Calculations on the initial uptake of HfCl4 after the inhibitor butyl(dimethylamino)dimethylsilane (100 Pa; a full layer wherever it stays) on W(110) (clean) vs. a-SiO2 (4.1 OH nm⁻²) (precursor partial pressure 10 Pa) with transition-state theory on r2SCAN+rVV10 (no better than guessing on published processes) (remark: this method missed its lab check on sticking probabilities; first steps on ideal surfaces, not a film's selectivity; one patch of a glass that a learned potential made; the limits are for a further step that takes 1 s or no time; the slab has a lower form; this approach missed its lab check on selectivity; uptake on SiO2 may be too high; uptake on W(110) is rough) yield a lower estimate of log10 of the relative uptake rate, W(110) vs. SiO2, at T = 250 °C of 2.9, a lower estimate of log10 of the relative uptake rate, W(110) vs. SiO2, at T = 350 °C of 0.3, an upper limit of the common logarithm of the uptake rate on W(110) divided by that on SiO2, 250 °C of 4.7 and an upper limit of the common logarithm of the uptake rate on W(110) divided by that on SiO2, 350 °C of 4.4.